Simulation summary

Compound, Symmetry, Theory, Theoretical direct band gap [eV]
BaB2SnO6, No. 148, DFT-HSE06, 6.025